{"formula": "tetragonal TiSnO4", "sg": "I4_1md", "xc": "HSE12s", "frequency of the highest optical mode at Γ in the computed cell [cm^-1]": 824.0, "excess enthalpy over a mechanical mixture of P42/mnm SnO2 and P42/mnm TiO2 [meV/atom]": 41.55}
{"formula": "KSnSe2S", "sg": "P-1", "xc": "PET-OMat-S (machine-learned potential)", "remark": "doubtful: it relaxed to a cell whose proportions differ from the given one's by over 8%", "frequency of the highest optical mode at Γ in the computed cell [cm^-1]": 416.8}